First-principles data

Within SevenNet-0 (machine-learned potential), a Ti-on-Ta substitution (Ti_Ta) in Al2RhTa (space group P4/mmm) (substituted fraction x = 1/8) (remark: doubtful: it relaxed to a cell whose proportions differ from the given one's by over 8%) is found to have a substitution energy of -0.24 eV.
Within hybrid DFT (HSE06), the (010) facet of ZrSc4N5 (space group Immm) (d_slab = 8.9 Å) is found to have a density of states within about 0.2 eV of the Fermi level of 0.128 states/eV per atom.
A slab cut parallel to the (110) plane of Ga3RhSc4 (~9 Å thick, outermost Ga replaced by Sn) was studied in HSE12s, where its computed band gap equals 0.00 eV.
Within WC, a Pt-on-Ir substitution (Pt_Ir) in Ni2Ir (space group I4/mmm) (20% Pt doping) (remark: doubtful) is found to have a net spin moment of the cell of 0.000 μB and a largest spin moment on one atom of 0.000 μB.